Crystal	Symmetry	Case	Method	Remark	Result
4H-silicon carbide	P6_3mc, No. 186	complex formed by vanadium incorporated on the silicon sublattice and the fluorine interstitial, 4H polytype, charge +1, spin 1/2, on the quasi-cubic site of Si, about C1 symmetry, nucleus: V with 1 F at 1.85 Å, 4 C at 1.91 to 2.14 Å and 3 Si at 2.52 to 2.57 Å, part of the defect and with the most spin	hybrid DFT (HSE06)	not checked against measurements; the sign means little, as η is near 1	C_Q(⁵¹V) -5.17 MHz; EFG asymmetry (V_xx − V_yy)/V_zz 0.96
(101) face of alpha-cristobalite (SiO2) bearing 4.9 OCH3 groups per square nanometer	-	Cl atom (bonded to C of the surface) of reacted BCl3 (split into BCl2 (on O) and CH3Cl (with CH3 from the slab, with no bond to the surface)), surface coverage 0.61 nm⁻²	PBEsol ΔSCF on r2SCAN+rVV10 geometries	not checked against measurements; other products may be lower	Cl 2p3/2 XPS chemical shift referenced to the Cl atom bonded to B in the free BCl3 molecule -2.17 eV
CO2* → CO* + O* on Ir(211) precovered with 9.1 O/nm²	-	surface cell area 1.09 nm²	harmonic transition-state theory on RPBE//rev-vdW-DF2	the layer has a lower arrangement that the search missed; the layer rearranges into a higher form than its reference, and a lower one may exist; the search may have missed a lower arrangement of the layer; the reactant is unbound in this method, so this means little	log10 of the forward rate coefficient in s⁻¹ at 200 °C -12.0; log10 of the forward rate coefficient in s⁻¹ at 300 °C -8.2; log10 of the forward rate coefficient in s⁻¹ at 400 °C -5.5
monoclinic HfO2	P21/c	S on O's site next to W on Hf's site, charge +1, spin 1/2, on the O site with 4 Hf at a mean 2.20 Å, about C1 symmetry, nucleus: O with 1 W at 1.95 Å and 2 Hf at 2.10 Å, 1.95 Å from the atom with the most spin	r2SCAN on HSE06 geometries	the sign means little, as η is near 1	oxygen-17 quadrupole coupling constant (QCC) -1.94 MHz
an O vacancy in amorphous In-Zn oxide (In:Zn = 1:3)	-	153-atom sample no. 1	DD-PBE0 + transition-state theory with r2SCAN prefactors	a learned potential made the glass; not checked against measurements; corrected for the glass's own relaxation	log₁₀ D_q (cm² s⁻¹), q = +2, at 100 °C -21.0; log₁₀ D_q (cm² s⁻¹), q = +2, at 200 °C -16.7; log₁₀ D_q (cm² s⁻¹), q = +2, at 300 °C -14.0; log₁₀ D_q (cm² s⁻¹), q = +2, at 400 °C -12.2
zinc-blende InP	F-43m	Nb on In's site, net spin 1 μB at charge +1 and 2 μB at charge 0	DFT (r2SCAN)	from an extrapolated curve; such barriers missed their lab check, and real ones can be far lower	ΔE_b for hole capture, q = 0 (classical, from potential energy curves along the configuration coordinate) 0.24 eV
bare Pnma-NiSi(010) (shortest cell edge along b)	-	N atom (bonded to 2 C and Si, and to Si of the surface) of intact adsorbed SiH3(NMe2), surface coverage 0.89 nm⁻²	PBEsol ΔSCF on r2SCAN+rVV10 geometries	its lab check passed, but had no case like this; the thin slab distorts; the surface is metastable, as it has a lower form	N 1s binding energy (referenced to the Fermi level, calibrated to one measured line) 400.20 eV
aqueous oxidation of the Si-Sb bond of SiH2(OH)-SbH2 (a cluster model of antimony-doped silicon) by ClO⁻	-	one-step oxidation, [etchant] = 1 M, 3 extra explicit H2O	ωB97M-V/C-PCM//B3LYP-D4	this method missed its lab check; only the oxidant's O transfer was searched, and its Cl transfer may be much faster	activation free energy at 25 °C (largest rise from the reactants or any earlier minimum) 38.8 kJ/mol; lg(k/s⁻¹) per bond from Eyring theory at 25 °C and c(etchant) = 1 mol/L 6.0
glassy GeSe2	-	reaction Ge-Se + HF → Ge-F + H-Se of one molecule with one Ge-Se bond, site selected as typical, Ge–Se distance 2.37 Å, first shell of 4 Se for the attacked Ge and 2 Ge for the leaving Se, Ge–Se–Ge = 98°	r2SCAN+rVV10	this method missed its lab check on reaction energies; a learned potential made the glass	ΔG_rxn (25 °C, each gas at 1 bar) 0.54 eV; ΔG_rxn (400 °C, each gas at 1 bar) 1.05 eV; ΔG_rxn (900 °C, each gas at 1 bar) 1.70 eV
non-crystalline In–Ga–Zn oxide with [In]:[Ga]:[Zn] = 3:2:1	-	In atom (bonded to 4 O; to 5 O without the defect; 2.41 Å from the defect) at an O vacancy with one H 2.0 Å away (charge -1; as H on metal; the missing O was bonded to 3 In and 1 Ga; the metals nearest to the vacant site are Ga at 1.8 Å, In at 1.8 Å, In at 2.2 Å, In at 2.4 Å and Ga at 3.8 Å)	DFT (r2SCAN)	such values missed their lab check, which had only other elements; a learned potential made the glass; it may ionize in a larger cell; metals trap two of the electrons, and in HSE06 such forms are almost never as stable as charge +1	C_Q (e²qQ/h) of ¹¹⁵In 186 MHz; electric-field-gradient (EFG) asymmetry η 0.61
lone Fe adatom on W-terminated WC(0001) with nothing else adsorbed	-	without surface reaction	r2SCAN+rVV10	this method missed its lab check	single-atom adsorption strength relative to the gas-phase atom (higher = more strongly bound) 4.31 eV
pristine amorphous InGaZnO4 surface	-	one impact of a neutral 5 eV Cl atom, normal incidence, aimed 0.1 Å from the highest In atom, on a line passing 1.69 Å from O at the top and 0.10 Å from In 1.2 Å below the top, slab at 0 K, depth measured below the host's highest atom, negative above it	r2SCAN molecular dynamics	one trajectory, not a mean; a learned potential made the glass	depth of the incident particle at 91.3 fs -1.57 Å; depth of the incident particle at 130.3 fs -2.19 Å; depth of the incident particle at 171.7 fs -2.68 Å
Zn substitutionals on Ti sites at the (113) TB in C54 TiSi2	-	1.4 solute atoms nm⁻², cell setting with a shortest and c longest	DFT (r2SCAN)	not checked against measurements	segregation energy relative to the equivalent site in bulk TiSi2 (negative if bound), most stable site -1.73 eV
N3≡Ga• dangling bond near the SiO2/Al0.25Ga0.75N polar-face interfaces	-	0.6 Å into the Al0.25Ga0.75N from interface 1, the metal face, (0001), of Al0.25Ga0.75N against SiO2, total charge 0, reaction: among the atoms of Ga-H + NH3, a step that breaks Ga-H, Ga-O and N-H and forms Al-N, Al-H, Ga-O and H-H	r2SCAN+rVV10	one path at one site in one model; a more direct path may be much lower; the H2 is bound to the site; not checked against measurements	E_a,fwd 1.92 eV; reverse reaction barrier 0.77 eV
diamond-cubic germanium	-	complex formed by a substitutional gallium impurity and the fluorine interstitial, at the measured lattice, charge 0, C1 but nearly Cs symmetry, local vibrational mode: the 2nd highest of 2	RPBE	-	vibrational wavenumber in the harmonic approximation using a cell with 64 sites and a single k point 308 1/cm
Al0.75Sc0.25N:Hf with compensating cation vacancies, layered hexagonal with the layers fixed flat, cation-site fractions 6.25% Hf and 2.08% vacant	-	in-plane cell vectors of the wurtzite phase's (0001) plane scaled by +1% biaxial strain, one special quasi-random Al32Sc12Hf3N48 cell	DFT-PBEsol	not checked against measurements	cell length a 3.315 Å; cell parameter c 4.425 Å
reaction Ru(Me-amd)2(CO)2* → Ru(Me-amd)2(CO)* + CO* on Ru(0001) precovered with 15.7 Zn per nm²	-	1.59 nm² cell, Me-amd: N,N'-dimethylacetamidinate	harmonic transition-state theory on r2SCAN+rVV10//rev-vdW-DF2	the same calculation in rev-vdW-DF2 missed its lab check on clean surfaces' barriers; may be too fast, as any rise to the separated fragments isn't counted	log10 of the forward rate coefficient in s⁻¹ at 200 °C 0.2; log10 of the forward rate coefficient in s⁻¹ at 300 °C 1.9; log10 of the forward rate coefficient in s⁻¹ at 400 °C 3.1; log10 of the reactive sticking coefficient at 300 °C -10.5
ZrO2(-111) (monoclinic, fluorinated surface, 18.0 F/nm²)	-	reaction Zr* + 4 F* + 4 Hhfac(g) → Zr vacancy + Zr(hfac)4(g) + 4 HF(g) at a top Zr atom (originally bonded to 6 F; already out on the surface, 6.4 Å from its lattice site), 1.33 nm² supercell with the surface rebuilt	RPBE//r2SCAN+rVV10	r2SCAN+rVV10 missed its lab check on which materials etch; the last uptake includes an O atom's return to its site; the surface has many rebuilt forms, and lower ones may exist; the surface is metastable, as it has a lower form	overall reaction energy per removed atom 2.30 eV
single nickel adatom on a bare TiC(100) surface	-	-	transition-state theory on rev-vdW-DF2 with r2SCAN+rVV10's prefactor	the same calculation in r2SCAN+rVV10 missed its lab check on barriers; only a scale, as the barrier is under 3 kT	hopping rate per path in the easiest direction at 250 °C 4.4e+11 s⁻¹; hopping rate per path in the easiest direction at 400 °C 7.3e+11 s⁻¹
2H-MoS2	P63/mmc	C on S's site next to Cl on S's site, 2H polytype, at the measured lattice, charge -1, atom: Cl with 3 Mo at 2.56 Å, 1 C at 2.81 Å and 8 S at 3.19 to 3.30 Å, part of the defect	r2SCAN ΔSCF	such values missed their lab check, which had only other elements	Cl 2p binding energy minus that of chlorine substituting for sulfur in charge state +1 -1.75 eV; Cl 2p BE shift due to initial-state effects, relative to the Cl-on-S defect at q = +1 -1.63 eV; final-state relaxation contribution to the Cl 2p BE shift (reference: Cl on the S sublattice at charge +1) -0.12 eV
OH adsorbate on Si-terminated Mo3Si(110) bearing 17.7 O atoms nm⁻²	-	surface cell area 1.35 nm²	optB88-vdW//rev-vdW-DF2	the same calculation in rev-vdW-DF2 missed its lab check on clean surfaces; the surface itself rearranges; the layer rearranges into a lower form than its reference; the layer has a lower arrangement that the search missed; may include a further rebuilding of the surface	formation energy (reference species: H2O(g), H2(g)) -2.63 eV; change in adsorption energy relative to the clean surface (positive = weaker binding) -1.77 eV
bare SnO2(110) in the rutile structure	-	ordered monolayer of the phosphonic acid C11H23O3P (R-PO(OH)2 → RPO3H* + H*, R = undec-10-enyl, H* on a surface anion), coverage 2.33 molecules nm⁻², 1 per surface cell	rev-vdW-DF2	this kind of calculation missed its lab check; sensitive to the slab's thickness; such changes were mostly too negative; protons moved, so the layer isn't quite the equation's product	change in work function after coating, taken as the vacuum-level step with band bending neglected -1.15 eV
amorphous Ga2O3	-	Ga atom (bonded to 4 O at 1.81 to 1.92 Å) (the higher in coupling of 2 such), defect-free, quenched sample 8	DFT (r2SCAN)	such values missed their lab check; a learned potential made the glass	⁷¹Ga NMR quadrupolar coupling parameter C_Q 31.2 MHz; electric-field-gradient (EFG) asymmetry η 0.11
reaction NH* → H* + N* on Al/Ni-terminated NiAl(110) precovered with 7.5 Al(CH3) per nm²	-	surface cell area 0.94 nm²	RPBE//rev-vdW-DF2	not checked against measurements; an adsorbed state may be short-lived	surface reaction energy ΔE, each adsorbate in its own cell 0.81 eV